Simulation summary

restructured a-Si3N4 with NH2 and NH, one impact of a neutral 50 eV Ar atom, 75° off-normal incidence, trajectory 0.93 Å from H 0.8 Å beneath the top and 1.55 Å from N 1.4 Å beneath the top, 0 K substrate, at the instant the projectile feels the largest force | RPBE on r2SCAN geometries (remark: not checked against measurements; one trajectory, not a mean; a learned potential made the glass) | E_pot relative to the resting slab plus the isolated projectile 5.72 eV
c-indium(III) oxide, defect pair of the O self-interstitial and a Ti atom occupying an In lattice site, charge +2, spin 1/2, on the In site with 6 O at a mean 2.19 Å, about C1 symmetry, nucleus: O with 1 O at 1.31 Å, 1 Ti at 2.09 Å and 1 In at 2.29 Å, 1.31 Å from the atom with the most spin | r2SCAN on HSE06 geometries | CQ(¹⁷O) -13.9 MHz | site spin magnetisation (Voronoi-cell integration) 0.389 electrons
OH-terminated α-cristobalite SiO2(101) with 4.9 OH nm⁻² as single silanols, reaction O-H* + GeCl4 + pyridine → O-GeCl3* + pyridine·HCl (first ligand exchange), 1.63 nm² supercell | HSE06-D3(BJ)//r2SCAN+rVV10 (remark: not checked against measurements) | co-adsorption energy of both molecules before reaction, negative if bound -1.48 eV | reaction energy from separated reactants to separated products -0.43 eV | reaction energy at the best site found, after byproduct desorption and relative to the separated reactants -0.60 eV | reaction energy from isolated reactants to adsorbed products (before desorption) -1.78 eV | energy of desorption of the volatile reaction product 1.35 eV
BBr3 + Al(CH3)2Cl → BBr2Cl + Al(CH3)2Br (gas-phase ligand exchange) | r2SCAN-D4//ωB97X-D3(BJ) (remark: not checked against measurements) | singlet TS enthalpy at 298 K with respect to the isolated reactants (step 2 of 2) -26.9 kJ mol⁻¹
wurtzite zinc(II) oxide, defect pair of a Li interstitial defect and a N atom occupying an O lattice site, charge +1, spin 1/2, about Cs symmetry, nucleus: Zn with 3 O at 1.97 to 2.00 Å and 1 N at 1.98 Å, 1.98 Å from the atom with the most spin | HSE06 (remark: the isotropic part lacks core polarization) | ⁶⁷Zn Fermi contact parameter a -10.2 MHz | b(⁶⁷Zn) (hyperfine convention A∥ = a + 2b) 3.62 MHz
hexagonal gallium(III) nitride, defect pair of the N self-interstitial and a B atom occupying a Ga lattice site, charge +3, Cs symmetry, local vibrational mode: the 12th highest of 13, in a phonon gap | r2SCAN (remark: its lab check passed, but had no case like this) | harmonic ¹⁴N → ¹⁵N isotope shift for the defect N atom -1.7 cm^-1 | isotopic shift Δν in the harmonic approximation (¹⁰B relative to ¹¹B at the B atom of the defect) 1.5 cm^-1
gas-phase ligand exchange between Mo(N(CH3)2)4 and AlH3 yielding MoH(N(CH3)2)3 and AlH2(N(CH3)2) | ωB97X-D3(BJ) | r(Mo–H) for the bond formed in the first product 1.69 Å | Mayer's bond order for the new molybdenum-hydrogen bond in the first-listed product 0.92 | Mo Hirshfeld charge (first product) 0.62 e | new Al–N bond length in the second product 1.77 Å | MBO(Al–N) for the new bond in the second product 1.20 | Hirshfeld charge on Al in the second product 0.49 e
disilicon dinitride oxide (Cmc21), Sc atom occupying a Si lattice site, spin state with total moment 2 μB for defect charge +1 and 1 μB for defect charge 0 | HSE06 | configuration-coordinate difference ΔQ between the q = +1 and q = 0 equilibrium geometries 1.32 amu^½ Å | peak atomic displacement for the +1/0 charge-state pair 0.15 Å
sapphire (aluminum oxide), defect pair of the O self-interstitial and a Hf atom occupying an Al lattice site, charge 0, spin 1/2, about C1 symmetry, nucleus: O with 4 Al at 1.86 to 1.98 Å, 2.27 Å from the atom with the most spin | r2SCAN on HSE06 geometries (remark: this charge is never the stable one) | CQ(¹⁷O) 1.97 MHz | site spin magnetisation (Voronoi-cell integration) 0.041 electrons
ordered Ga0.5Al0.5Sb (P-4m2), Er atom occupying an Al lattice site, ordered phase of the alloy | DD-RSH-CAM | sole stable charge state 0.00 e
vacancy on the Si site near the SiO2-on-4H-SiC(11-20) interface, distance to interface 1: 2.3 Å, within 4H-SiC, site coordination: 4 C | HSE06 (remark: one site in one model; the defect moves or rebonds away from this site; its rebonding leaves an atom further out short of a bond; this method missed its lab check) | A_iso(C-13) at the site of maximum spin density, q = +1 120.0 MHz
gas-phase ion-pair formation e⁻ + InH(NMe2) → InH⁻ + NMe2⁺ (rearranged) + e⁻ | PBE0-D3(BJ)//ωB97X-D3(BJ) (remark: not checked against measurements) | 0 K thermochemical limit for the reaction 6.56 eV